CH3C(CH2)O* → CH3CCH2* + O* on Mo(110)
functional: harmonic transition-state theory on r2SCAN+rVV10//rev-vdW-DF2
remark: the same calculation in rev-vdW-DF2 missed its lab check on barriers
log10 of the forward rate constant in s⁻¹ (200 °C): 7.0
log10 of the forward rate constant in s⁻¹ (300 °C): 8.1
log10 of the forward rate constant in s⁻¹ (400 °C): 8.9
log10 of the backward rate constant in s⁻¹ (300 °C, per site at unit coverages): -7.2

the reaction COOH* → CO2* + H* on Al-terminated Al3Ta(110)
functional: harmonic transition-state theory on optB88-vdW//rev-vdW-DF2
remark: the same calculation in rev-vdW-DF2 missed its lab check on barriers; further bonds break past the saddle
log10 of the forward rate constant in s⁻¹ (200 °C): 4.4
log10 of the forward rate constant in s⁻¹ (300 °C): 5.9
log10 of the forward rate constant in s⁻¹ (400 °C): 6.9
log10 of the backward rate constant in s⁻¹ (300 °C, per site at unit coverages): 3.8

reaction RhCl(PF3)2* → RhCl(PF3)* + PF3* on Si-terminated MnP-type RhSi(011) (axes b < a < c)
functional: harmonic transition-state theory on rev-vdW-DF2
remark: this method missed its lab check on barriers; it probably has a faster way to split
log10 of the forward rate constant in s⁻¹ (200 °C): 3.8
log10 of the forward rate constant in s⁻¹ (300 °C): 5.3
log10 of the forward rate constant in s⁻¹ (400 °C): 6.3
log10 of the backward rate constant in s⁻¹ (300 °C, per site at unit coverages): 6.5
log10 of the reaction probability per collision from the gas (300 °C): 0.0

the reaction C2H2* → CHC* + H* on Ru(10-15)
functional: harmonic transition-state theory on RPBE//rev-vdW-DF2
log10 of the forward rate constant in s⁻¹ (200 °C): 12.4
log10 of the forward rate constant in s⁻¹ (300 °C): 12.6
log10 of the forward rate constant in s⁻¹ (400 °C): 12.7
log10 of the backward rate constant in s⁻¹ (300 °C, per site at unit coverages): 6.9
log10 of the reaction probability per collision from the gas (300 °C): 0.0

step in which adsorbed MoI4 and adsorbed SiCl3 react to give adsorbed MoI3 and adsorbed SiCl3I on Si-terminated tetragonal MoSi2(112)
functional: harmonic transition-state theory on optB88-vdW//rev-vdW-DF2
remark: the same calculation in rev-vdW-DF2 missed its lab check on barriers; the surface itself rearranges; only an estimate, as no saddle converged
log10 of the forward rate constant in s⁻¹ (200 °C, per site at unit coverages): 0.8
log10 of the forward rate constant in s⁻¹ (300 °C, per site at unit coverages): 2.9
log10 of the forward rate constant in s⁻¹ (400 °C, per site at unit coverages): 4.3
log10 of the backward rate constant in s⁻¹ (300 °C, per site at unit coverages): 1.3

bond-breaking step that turns adsorbed CH3N(C)CH2CH2NCH2 into adsorbed CH3N(C)CH2CH2NCH plus hydrogen adatom on Al/Ni-terminated NiAl(110)
functional: harmonic transition-state theory on optB88-vdW//rev-vdW-DF2
remark: the same calculation in rev-vdW-DF2 missed its lab check on barriers
log10 of the forward rate constant in s⁻¹ (200 °C): 8.0
log10 of the forward rate constant in s⁻¹ (300 °C): 8.9
log10 of the forward rate constant in s⁻¹ (400 °C): 9.5
log10 of the backward rate constant in s⁻¹ (300 °C, per site at unit coverages): 7.8

reaction Al(CH3)2(Cp)* → Al(CH3)2* + (Cp)* on Al/Sc-terminated Al3Sc(111)
functional: harmonic transition-state theory on rev-vdW-DF2
remark: this method missed its lab check on barriers
log10 of the forward rate constant in s⁻¹ (200 °C): 10.8
log10 of the forward rate constant in s⁻¹ (300 °C): 11.2
log10 of the forward rate constant in s⁻¹ (400 °C): 11.4
log10 of the backward rate constant in s⁻¹ (300 °C, per site at unit coverages): 2.2
log10 of the reaction probability per collision from the gas (300 °C): 0.0

reaction OH* → H* + O* on Al-terminated RuAl(100) precovered with 20.5 O per nm², lateral cell area: 1.07 nm²
functional: harmonic transition-state theory on RPBE//rev-vdW-DF2
remark: the surface itself rearranges; the layer rearranges into a higher form than its reference, and a lower one may exist; an adsorbed state may be short-lived; the layer has a lower arrangement that the search missed; the barrier may be too high, as the path starts above the reactants' lowest state; the saddle has no imaginary mode on a rigid slab; may include a further rebuilding of the surface
log10 of the forward rate constant in s⁻¹ (200 °C): -15.2
log10 of the forward rate constant in s⁻¹ (300 °C): -10.2
log10 of the forward rate constant in s⁻¹ (400 °C): -6.7